Simulation summary

Within DFT-r2SCAN, Ni3Te4Se2 in C2/m is found to have a colour parameter L* of 83, a redness (a*) of 0.00, a CIELAB yellow-blue coordinate b* of 6 and a chroma in the CIE L*a*b* colour space of 6.
Ba4SrAu5 in P4/mmm was studied in DFT-r2SCAN, where its colour parameter L* equals 68, its redness (a*) equals -4, its CIELAB yellow-blue coordinate b* equals 22 and its chroma in the CIE L*a*b* colour space equals 22.
Within DFT-r2SCAN, Cu2Ir2Zn5 in P-1 is found to have a colour parameter L* of 80, a redness (a*) of -2, a CIELAB yellow-blue coordinate b* of 4 and a chroma in the CIE L*a*b* colour space of 4.
Within DFT-r2SCAN, CaNi4Sn2 in I4/mcm is found to have a colour parameter L* of 69, a redness (a*) of 3, a CIELAB yellow-blue coordinate b* of 2 and a chroma in the CIE L*a*b* colour space of 3.
Within DFT-r2SCAN, La2NiRuB2N2 in P-4m2 is found to have a colour parameter L* of 73, a redness (a*) of -3, a CIELAB yellow-blue coordinate b* of 7 and a chroma in the CIE L*a*b* colour space of 8.
CaLaZn4 in F-43m was studied in DFT-r2SCAN, where its colour parameter L* equals 87, its redness (a*) equals -2, its CIELAB yellow-blue coordinate b* equals 2 and its chroma in the CIE L*a*b* colour space equals 3.
Within DFT-r2SCAN, Ca2Ni5C3 in P4/mbm is found to have a colour parameter L* of 75, a redness (a*) of 2, a CIELAB yellow-blue coordinate b* of 6 and a chroma in the CIE L*a*b* colour space of 6.
Within DFT-r2SCAN, Ga4Nb2Y in I4/mmm is found to have a colour parameter L* of 74, a redness (a*) of -1, a CIELAB yellow-blue coordinate b* of 0.00 and a chroma in the CIE L*a*b* colour space of 1.
CuNi4Ti in F-43m was studied in DFT-r2SCAN, where its colour parameter L* equals 82, its redness (a*) equals 3, its CIELAB yellow-blue coordinate b* equals -1 and its chroma in the CIE L*a*b* colour space equals 3.
Within DFT-r2SCAN, GaPt4Sr2Zn3 in P-4m2 is found to have a colour parameter L* of 83, a redness (a*) of -2, a CIELAB yellow-blue coordinate b* of 9 and a chroma in the CIE L*a*b* colour space of 9.
LaPd2Zn2 in I4/mmm was studied in DFT-r2SCAN, where its colour parameter L* equals 76, its redness (a*) equals 3, its CIELAB yellow-blue coordinate b* equals 1 and its chroma in the CIE L*a*b* colour space equals 3.
LiSmSn2 in Cmcm was studied in DFT-r2SCAN, where its colour parameter L* equals 77, its redness (a*) equals 2, its CIELAB yellow-blue coordinate b* equals 2 and its chroma in the CIE L*a*b* colour space equals 3.
BTaV in Pnma was studied in DFT-r2SCAN, where its colour parameter L* equals 78, its redness (a*) equals 0.00, its CIELAB yellow-blue coordinate b* equals 4 and its chroma in the CIE L*a*b* colour space equals 4.
Within DFT-r2SCAN, CaCuSi in I41md is found to have a colour parameter L* of 82, a redness (a*) of -4, a CIELAB yellow-blue coordinate b* of 10 and a chroma in the CIE L*a*b* colour space of 11.
Within DFT-r2SCAN, Al3Ta5 in Cmmm is found to have a colour parameter L* of 79, a redness (a*) of 0.00, a CIELAB yellow-blue coordinate b* of 3 and a chroma in the CIE L*a*b* colour space of 3.
Within DFT-r2SCAN, AcLaNi2Sb2 in P-3m1 is found to have a colour parameter L* of 70, a redness (a*) of 2, a CIELAB yellow-blue coordinate b* of 8 and a chroma in the CIE L*a*b* colour space of 9.
Within DFT-r2SCAN, Ag4Al3Mg in C2/m is found to have a colour parameter L* of 86, a redness (a*) of 0.00, a CIELAB yellow-blue coordinate b* of -2 and a chroma in the CIE L*a*b* colour space of 2.
Within DFT-r2SCAN, MgRu3Y2 in P63/mmc is found to have a colour parameter L* of 82, a redness (a*) of 0.00, a CIELAB yellow-blue coordinate b* of 0.00 and a chroma in the CIE L*a*b* colour space of 0.00.
Cu2MnGaS4 in I-42m was studied in DFT-r2SCAN, where its colour parameter L* equals 48, its redness (a*) equals -1, its CIELAB yellow-blue coordinate b* equals -12 and its chroma in the CIE L*a*b* colour space equals 12.
Within DFT-r2SCAN, Ba2Cu2Al3 in C2/m is found to have a colour parameter L* of 77, a redness (a*) of 0.00, a CIELAB yellow-blue coordinate b* of 0.00 and a chroma in the CIE L*a*b* colour space of 0.00.
Within DFT-r2SCAN, URu2Rh in P4/mmm is found to have a colour parameter L* of 83, a redness (a*) of 4, a CIELAB yellow-blue coordinate b* of -1 and a chroma in the CIE L*a*b* colour space of 4.
Within DFT-r2SCAN, μ-Co7Mo6 is found to have a colour parameter L* of 82, a redness (a*) of 3, a CIELAB yellow-blue coordinate b* of 1 and a chroma in the CIE L*a*b* colour space of 3.
Within DFT-r2SCAN, Ca2Ge3Pt4Rh in P-4m2 is found to have a colour parameter L* of 79, a redness (a*) of 1, a CIELAB yellow-blue coordinate b* of 9 and a chroma in the CIE L*a*b* colour space of 9.
Within DFT-r2SCAN, NiRhSn4 in P4/mmm is found to have a colour parameter L* of 81, a redness (a*) of -4, a CIELAB yellow-blue coordinate b* of 4 and a chroma in the CIE L*a*b* colour space of 6.